Formula, Symmetry, System, Functional, Remark, Result, measured
Rb2FeIF6, I4/mmm, -, r2SCAN+U shifted to the HSE06 gap, -, energy at which direct absorption first reaches 10 per micrometre 5.24 eV, -
monoclinic CdCu₂SiSe₃S, "Cm, monoclinic", In dopant on a Cd site, DD-RSH-CAM, further charges may be stable, (-1/+1) level relative to the valence band maximum 1.81 eV; (-1/+1) level's depth below the conduction band minimum 0.37 eV, -
orthorhombic VRbO₃, "Pbcm, orthorhombic", 300 K, r2SCAN, -, τ_median of heat carriers along the axis of largest κ 0.87 ps, -
tetragonal AuIrNi₂, "P4/mmm, tetragonal", 193Ir Mössbauer effect, r2SCAN, -, Ir Mössbauer ΔE_Q 0.30 mm/s; EFG V_zz (Ir) 1.92 ×10²¹ V/m²; EFG asymmetry parameter η at the Ir site 0.00, -
monoclinic ScCa₂SbO₆, "P2₁/c, monoclinic", "Fe dopant on a Sc site, growth conditions giving the lowest defect formation energy", r2SCAN with HSE06 band edges, further charges may be stable, E_form (E_F at midgap) 0.09 eV, -
C2HN3, Cmc21, at 600 K, r2SCAN, -, wave-like tunneling share of κ_L in percent 2, -
Sb(0001) on a MgF₂(101) (rutile structure) substrate, -, -, r2SCAN+rVV10, -, equilibrium interface separation d_eq 2.84 Å, -
tetragonal Mn₂ScSi₂, "I4/mmm, tetragonal", -, r2SCAN, -, lowest plasmon excitation energy 17.31 eV; width of the photon-energy range with hyperbolic dispersion 0.00 eV, -
tetragonal Zn₅ZrSc₂, "I4/mmm, tetragonal", -, r2SCAN, -, spin stiffness D 626 meV Å²; A_ex 0.96 pJ/m, -
InZr₂C MAX phase, -, valence-band holes, r2SCAN + SOC, "The undoped crystal's own electrons and holes change the coefficient by 10 μV/K or more up to 10²¹ per cm³ at 300 K, up to 10²¹ at 600 K and up to 10²¹ at 900 K, and the second set's often at heavier doping and lower temperature too. Those values hang on the overlap, and on giving electrons and holes the same relaxation time. r2SCAN can close a real gap. HSE06 gives these bands no gap", peak thermoelectric power factor per relaxation time at 300 K 0.65 ×10¹⁰ W/(m K² s), -
trigonal BaB₁₂H₁₂, "P31c, trigonal", 600 K, r2SCAN, -, grain-interior phonon thermal conductivity parallel to a at 100 nm grain size 0.71 W/(m K); intragrain lattice thermal conductivity along b for a grain size of 100 nm 0.71 W/(m K); intragranular κ_lat along the c axis (grain size 100 nm) 0.80 W/(m K), -
CdZn4O5, I-4m2, "interstitial Zn, in the growth that favours it most", r2SCAN with HSE06 band edges, further charges may be stable, E_form (E_F at midgap) 0.23 eV, -
monoclinic SnBiBS₄, "P2₁, monoclinic", -, r2SCAN+rVV10, -, root-mean-square displacement of Bi along one axis at 0 K 0.039 Å; root-mean-square displacement of Sn along one axis at 0 K 0.047 Å; root-mean-square displacement of B along one axis at 0 K 0.062 Å; root-mean-square displacement of S along one axis at 0 K 0.058 Å, -
Bi2MnPdO6, R3, -, r2SCAN + SOC, -, manganese orbital moment m_orb for the [0.25 0.39 1] spin direction -0.009 μB; palladium orbital moment m_orb for the [0.25 0.39 1] spin direction 0.004 μB; manganese orbital moment m_orb for the [0 1 −0.04] spin direction -0.007 μB; palladium orbital moment m_orb for the [0 1 −0.04] spin direction 0.000 μB, -
monoclinic TiPdMnSe₄, "Cm, monoclinic", -, r2SCAN, -, root-mean-square displacement of Mn along one axis at 0 K 0.050 Å; root-mean-square displacement of Pd along one axis at 0 K 0.043 Å; root-mean-square displacement of Ti along one axis at 0 K 0.048 Å; root-mean-square displacement of Se along one axis at 0 K 0.044 Å, -
monoclinic NbLuO₄, "C2/m, monoclinic", 600 K, r2SCAN, -, percentage contribution of four-phonon processes to the scattering of heat-carrying phonons 21; wave-like tunneling share of κ_L in percent 23, -
monoclinic Sn₄Ir₂Rh, "C2/m, monoclinic", -, r2SCAN, -, EFG V_zz (Ir) -10.1 ×10²¹ V/m²; EFG asymmetry parameter η at the Ir site 0.73; abs(C_Q) for Ir 200 MHz; position of the highest-frequency peak in the iridium NQR spectrum 108 MHz, -
ZrCl3, P63/mcm, -, LAK, -, ΔE_f -2.1 eV atom⁻¹, "ZrCl3 (phase not stated): formation enthalpy = -719.6 kJ/mol, or -1.865 eV/atom"
tetragonal RhNiMnGe, "I-4m2, tetragonal", -, r2SCAN + SOC, -, μ_orb of Mn (spins ∥ c) 0.025 μB; m_L(Mn) with spins along the a direction 0.020 μB, -
I41md NbP(001) on P3121 Te(10-10), -, -, r2SCAN+rVV10, -, interface dipole (ID) 0.02 eV, -
rhombohedral Mn₂Fr₃O₈, "R-3m, rhombohedral", -, r2SCAN, -, spin stiffness D 301 meV Å²; A_ex 0.44 pJ/m, -
orthorhombic RuOBr₂, "Immm, orthorhombic", -, r2SCAN+rVV10 shifted to the HSE06 gap, -, 589 nm absorption coefficient due to k-conserving transitions 78 per μm, -
Ca5NbN4F2, Amm2, -, r2SCAN, -, electron effective mass along c 0.88 m₀; electron m* (∥ a) 0.94 m₀; electron effective mass m_e* along the b direction 1.4 m₀, -
orthorhombic AuKRb₂O₂, "Pnnm, orthorhombic", -, r2SCAN+rVV10, -, EFG V_zz (Au) -56.6 ×10²¹ V/m²; EFG asymmetry parameter η at the Au site 0.10; abs(C_Q) for Au 749 MHz; position of the highest-frequency peak in the gold NQR spectrum 375 MHz, -